rev-vdW-DF2 predicts that the (110) surface of CaPtZn3 in Cmcm (20.5 Å film) (remark: doubtful: it includes the strain energy of another functional's geometry) has a specific surface energy of 1.1 J/m2.
mBEEF predicts that the (001) SrHN surface in Cmcm (16.3 Å thick) has a specific surface energy of 0.3 J/m2.
r2SCAN gives the (110) FeSrO<sub>2</sub>Cl surface in C2/m (10.8 Å thick) (remark: not the ground state) a specific surface energy of 0.8 J/m2.
vdW-DF2 gives the (11-20) In<sub>4</sub>P<sub>2</sub>AsSb surface in P3m1 (4.3 Å thick) (remark: doubtful: it includes the strain energy of another functional's geometry) a specific surface energy of 0.3 J/m2.
CHGNet 0.3.0 (machine-learned potential) gives the (100) FeNi surface in P4/nmm (6.1 Å thick) a specific surface energy of 1.8 J/m2.
PBEsol predicts that the (10-11) Mo<sub>3</sub>Ti<sub>4</sub> surface in R-3m (11.3 Å thick) has a specific surface energy of 2.4 J/m2.
HISS+SOC predicts that the (010) surface of LaPdAuSn2 in P21/m (4.6 Å film) (remark: doubtful: it includes the strain energy of another functional's geometry) has a specific surface energy of 1.0 J/m2.
PET-OMat-S (machine-learned potential) predicts that the (11-20) Cu<sub>2</sub>AgRu surface in P3m1 (8.0 Å thick) has a specific surface energy of 1.4 J/m2.